Computed values

| Formula | Space group | Case | Method | Remark | Stable charge state for all Fermi levels in the gap [e] |
|---|---|---|---|---|---|
| zinc-blende CdTe | F-43m | Ag on Cd's site next to In on Cd's site | HSE06 | shallow levels aren't counted | 0 |
| wurtzite GaN | P63mc | Zn on Ga's site next to interstitial Li | HSE06 | shallow levels aren't counted | 0 |
| cubic boron monoarsenide | F-43m | H_i–Si_B pair | HSE06 | shallow levels aren't counted | 0 |
| GaAs (gallium(III) arsenide) | - | Te_As–C_As pair | HSE06 | shallow levels aren't counted | 0 |
| alpha-stannous oxide | P4/nmm | Y_Sn–N_O pair | HSE06 | N_O–Y_Sn(0) has rearranged away from the named sites; shallow levels aren't counted | 0 |
| diamond cubic Si | Fd-3m | C on Si's site next to interstitial O | HSE06 | shallow levels aren't counted | 0 |
| 4H-carborundum | - | Sc_Si–N_C pair | HSE06 | shallow levels aren't counted | 0 |
| CuAu-I ordered InGaAs2 | - | Te_As, an ordered alloy | HSE06 | shallow levels aren't counted | 1 |
| Ge (germanium) | - | S_Ge–P_Ge pair | HSE06 | shallow levels aren't counted | 1 |
| ZnO (zinc(II) oxide) | - | Li_Zn–Al_Zn pair | HSE06 | shallow levels aren't counted | 0 |
| GaSb (gallium(III) antimonide) | - | Te_Sb–Si_Sb pair | HSE06 | shallow levels aren't counted | 0 |
| 2H-WS2 | P63/mmc | Ta on W's site | HSE06 | shallow levels aren't counted | -1 |
| rhombohedral LaAlO3 | R-3c | F on O's site next to F on O's site | HSE06 | shallow levels aren't counted | 2 |
| InGaZnO4 (indium gallium zinc oxide) | P2/m | H_i–F_O pair, an ordered alloy | HSE06 | shallow levels aren't counted | 2 |
| zinc-blende SiGe | F-43m | interstitial F next to interstitial F, an ordered alloy | HSE06 | F_i–F_i(0) can rearrange into a lower defect; shallow levels aren't counted | 0 |
| GaP (gallium(III) phosphide) | - | N_P | HSE06 | shallow levels aren't counted | 0 |